DFT results

r²SCAN gives ordered Zn0.375Cd0.625Te (P1) (remark: doubtful: it includes the strain energy of another functional's geometry) an energy of mixing from ZnTe and CdTe in the I4/m structure of 10.44 meV/atom.